Simulation summary

[the study of adsorption in HSE06+D4 (starting from r2SCAN's structures)] BaTbAgTe3 (space group Cmcm), (130) surface: adsorption energy of CO by HSE06+D4 = -0.63 eV
[RPBE] LaB2C (space group No. 166), (0001)-oriented surface (remark: on the second side of (0001), O next to La, H to B and La): barrier to splitting adsorbed H2O in RPBE = 0.35 eV, transition-state energy for splitting H2O in RPBE = -0.28 eV, energy of H2O's fragments side by side in RPBE = -1.90 eV
[r2SCAN+rVV10] Sb2TeSe2 (space group No. 166): formation energy = -0.2 eV per atom
[r²SCAN] Heusler InCu2Sc (space group No. 225), (331)-oriented surface: work function = 3.7 eV
[r²SCAN] InHf2C MAX phase: surface energy of the lowest termination of the easiest face = 1.20 J/m², work function of the lowest termination of the easiest face = 4.13 eV
[r²SCAN] CdSiAsP (space group No. 24): formation energy = -0.2 eV per atom
[HSE06 (on a learned potential's structures, which DFT didn't relax again where its forces were small, with any size correction from that potential's own relaxations, and in HSE06's lattice)] ilmenite CdTiO3 (space group R-3): migration barrier for interstitial Cu along the easiest path, by HSE06 = 1.347 eV
[an estimate of Ce³⁺'s light (r2SCAN+U ΔSCF and a learned potential's force constants, scaled to measurement)] LaTlP2S6 (space group No. 14): estimated energy of Ce³⁺'s 5d-4f emission = 3.08 eV
[r²SCAN] GdO (space group Fm-3m): magnetic moment = 0.0 μB per atom
[r²SCAN] Fe13Si3 (iron silicide) (space group No. 221), neutral vacant Fe site, Fe-rich limit: formation energy = 1.0 eV
[r²SCAN] Sc-Pd compound Sc5Pd3 (space group No. 123), (104)-oriented surface: work function = 3.6 eV
[r²SCAN] Cu2InBS4 (space group I-4) (remark: no self-trapped carrier was found): hole self-trapping energy = 0.00 eV
[r²SCAN] K2HfB2O6 (space group No. 166), (0001)-oriented surface: surface energy = 0.2 J/m²
[r2SCAN+rVV10] LaBiO4 (lanthanum bismuth oxide) (space group No. 14), (11-2)-oriented surface: ionization energy = 6.8 eV
[r2SCAN+rVV10] Sc5AsS4 (space group No. 71): bulk modulus = 105 GPa
[r2SCAN+rVV10] Cu2CdSnTe2S2 (space group C2), (31-1) surface (remark: may be polar): surface energy = 0.5 J/m²
[HSE] NaCHN4·H2O (space group No. 51): calculated band gap = 6.1 eV
[r2SCAN+U] NiRh2O4 (nickel rhodium oxide) (space group No. 109): bulk modulus = 194 GPa
[HSE] Rb3KNb4(PO4)8 (space group P-1): volume = 16 Å³ per atom
[r²SCAN] CuZr4S8 (space group F-43m), (100) surface: adsorption energy of OH by r2SCAN = -1.02 eV
[r²SCAN] LaMnGe2 (lanthanum manganese germanide) (space group No. 63): shear modulus = 41 GPa, Young's modulus = 104 GPa
[a learned potential (on structures that it relaxed and DFT didn't)] inverse spinel SnZn2O4 (space group No. 74), ion: H, by: interstitial, directions: 1: migration barrier for interstitial H along the easiest path, by a learned potential = 0.26 eV
[r²SCAN] NiGaF6 (nickel gallium fluoride) (space group No. 148): density = 4.43 g/cm³, energy above competing phases = 49 meV/atom, cohesive energy = 3.97 eV/atom
[r²SCAN] CuIn2AsTe2 (space group I-4m2) (remark: no self-trapped carrier was found): hole self-trapping energy = 0.00 eV